Simulation summary

formula & symmetry & system & expt. & method & remark & result \\
\hline
Ba$_2$FeS$_4$ & Pnma & - & - & HSE06+D3 & - & calculated E$_{gap}$ 0.2 eV \\
Sc$_2$BrF$_5$ & P4/mmm & - & - & DD-RSH-CAM with spin-orbit coupling & - & calculated difference between the lowest direct and fundamental band gaps (E$_{dir}$ − E$_g$) in DD-RSH-CAM 0.00 eV \\
La$_{23}$Pt$_7$Cd$_4$ & P6$_3$mc & - & - & r2SCAN & the magnetic order is undecided & magnetization M 0.0 μB per atom \\
TcGe & P2$_1$3 & - & - & r2SCAN & - & ΔH$_f$ -0.2 eV per atom \\
La$_2$GeTe & R$\bar{3}$m & - & - & HSE06 & - & ΔH$_f$ -1.5 eV per atom \\
Co$_7$GeF$_{16}$ & Pm & - & - & r2SCAN+U & - & K$_0$ 80 GPa \\
InGaAs$_2$ & Pna2$_1$ & - & - & r2SCAN+rVV10 & - & volume 25 A^3/atom \\
MnP-type nickel monosilicide & - & - & density = 5.86 g/cm³ (B31 (MnP type)) & PBEsol & - & density 6.11 g/cm3; decomposition energy (negative if stable) -41 meV/atom; N(E$_F$) 0.25 per eV per atom \\
Sc$_6$V$_{24}$C$_{25}$ & Cm & - & - & r2SCAN & - & ΔH$_f$ -0.6 eV per atom \\
U$_3$Zr$_2$C$_5$ & C2/m & - & - & r2SCAN & - & site magnetic moment (max.) 0.83 μB; magnetization 0.00 T; magnitude of the spin polarisation P at the Fermi energy 0.00 % \\
Mg2Cu3Ge & P4132 & - & - & r2SCAN & - & shear modulus 60 GPa; Young's modulus (Y) 150 GPa \\
InGa$_3$Sb$_4$ & Pmn2$_1$ & - & - & the study of doping limits (r2SCAN, against HSE06's band edges) & - & p-type doping limit relative to the valence band maximum -0.93 eV; n-type doping limit (E$_{CBM}$ − E$_F$) -0.41 eV \\
Zn$_{16}$SbP$_7$N$_{24}$ & Pm & - & - & r2SCANh & - & ΔH$_f$ -0.5 eV per atom \\
PaNi(150) surface & Cmcm & no spin & - & r2SCAN & - & surface energy 1.9 J/m2 \\
Sc$_3$Nb$_2$Si$_3$ & P6$_3$/mcm & - & - & PBEsol & - & average vacancy-set energy 2.96 eV \\
Na$_{23}$Nb$_8$O$_{32}$ & P1 & - & - & r2SCAN & - & density 3.81 g/cm3; decomposition energy (negative if stable) 24 meV/atom; cohesion energy 5.06 eV per atom \\
Ba$_2$AgNb$_3$O$_{10}$ & I$\bar{4}$m2 & - & - & DD-r2SCANH with spin-orbit coupling & - & difference between the lowest direct and fundamental band gaps (E$_{dir}$ − E$_g$) in DD-r2SCANH 0.00 eV \\
Ca$_2$Ir$_2$Sn(11$\bar{1}$) surface & C2/c & - & - & r2SCAN & on (11−1), next to Ca and Ir & ΔE‡_diss from N$_2$(g) (r²SCAN) 1.41 eV; dissociation barrier of adsorbed N$_2$ (r2SCAN) 2.73 eV; r²SCAN transition state energy for dissociative chemisorption of N$_2$ 1.410 eV; r2SCAN dissociative adsorption energy of N$_2$ (adjacent fragments) -0.40 eV \\
cadmium sulphide & R$\bar{3}$ & - & CdS (P63mc): cohesive energy = 128 kcal/mol; CdS (hexagonal, P63mc): density = 4.82 g/cm³ (298 K) & r2SCAN+rVV10 & - & density 4.20 g/cm3; decomposition energy (negative if stable) 108 meV/atom; cohesion energy 2.88 eV per atom \\
BaPdSe & Cmcm & - & - & r2SCANh & - & volume 28 A^3/atom \\
NaBiSiO5 & Pna21 & - & - & HSE06 & - & calculated E$_{gap}$ 2.9 eV \\
PdSn$_2$ & Fm$\bar{3}$m & - & - & r2SCAN & - & density 8.37 g/cm3; decomposition energy (negative if stable) -3 meV/atom; cohesion energy 3.85 eV per atom; N(E$_F$) 0.35 per eV per atom \\
Sc5Zr2Ta3Os10 & C2/m & (10-2) surface & - & r2SCAN & - & WF 4.4 eV \\
Li$_3$ZrNbTe$_2$O$_{12}$ & P1 & - & - & r2SCANh & - & calculated E$_g$ (with SOC) 3.68 eV; density 5.21 g/cm3; decomposition energy (negative if stable) 9 meV/atom \\